Simulation summary

At the HISS level, the (110) surface plane of Y₄Ag₃Zn in P4/mmm, No. 123 (12.6 Å thick layer) (remark: doubtful: it includes the strain energy of another functional's geometry) shows an E_surf of 1.12 J/m².
At the SevenNet-0 (machine-learned potential) level, the (101̄0) surface plane of V₂CrB₆ in P6/mmm, No. 191 (4.4 Å thick layer) shows an E_surf of 3.02 J/m².
At the DFT-LDA level, the (101) surface plane of Ti₂MoGe₂ in P4/mbm, No. 127 (12.3 Å thick layer) (remark: doubtful: it includes the strain energy of another functional's geometry) shows an E_surf of 2.46 J/m².
At the DFT-LDA level, the (110) surface plane of HfTiAuCu in P4mm, No. 99 (6.9 Å thick layer) (remark: doubtful: it includes the strain energy of another functional's geometry) shows an E_surf of 2.23 J/m².
According to HSEsol, the (001) surface plane of Ti₂Rh in I4/mmm, No. 139 (4.8 Å thick layer) (remark: doubtful: it includes the strain energy of another functional's geometry) has an E_surf of 3.09 J/m².
At the HSE level, the (110) surface plane of Cu₂SnSSe₂ in Cmc2₁, No. 36 (5.9 Å thick layer) (remark: doubtful: it includes the strain energy of another functional's geometry) shows an E_surf of 0.33 J/m².
At the GGA-PBEsol level, the (112̄0) surface plane of NiAs-type barium oxide (15.0 Å thick layer) shows an E_surf of 0.63 J/m².
According to PET-OMat-S (machine-learned potential), the (110) surface plane of VMnCoSi in F4̄3m, No. 216 (7.9 Å thick layer) has an E_surf of 2.17 J/m².
At the r²SCAN level, the (110) surface of RuB in I41md (4.0 Å film) shows an E_surf of 3.20 J/m².
According to DFT-LDA, the (001) surface plane of Pb₈Te in I4/mmm, No. 139 (7.5 Å thick layer) (remark: doubtful: it includes the strain energy of another functional's geometry) has an E_surf of 0.49 J/m².
At the MACE-MPA-0 (machine-learned potential) level, the (001) surface plane of SrSeO₃ (strontium selenite) in P2₁/m, No. 11 (6.2 Å thick layer) shows an E_surf of 0.25 J/m².
According to rVV10, the (100) surface plane of In₃P₂As in Pmn2₁, No. 31 (10.5 Å thick layer) (remark: doubtful: it includes the strain energy of another functional's geometry) has an E_surf of 0.71 J/m².
At the vdW-DF3-opt2 level, the (112̄0) surface plane of BaSc₂S₃ in P3̄m1, No. 164 (9.5 Å thick layer) (remark: doubtful: it includes the strain energy of another functional's geometry) shows an E_surf of 0.96 J/m².
At the HSE level, the (100) surface plane of BaAuAgGe₂ in I4̄m2, No. 119 (6.9 Å thick layer) (remark: doubtful: it includes the strain energy of another functional's geometry) shows an E_surf of 0.77 J/m².
At the HSE level, the (101̄0) surface plane of ordered Cs₀.₅K₀.₅NaTe in P3̄m1, No. 164 (13.9 Å thick layer) shows an E_surf of 0.47 J/m².
At the HSE level, the (001) surface plane of Ir₆CoGa₅ in Immm, No. 71 (6.4 Å thick layer) (remark: doubtful: it includes the strain energy of another functional's geometry) shows an E_surf of 1.90 J/m².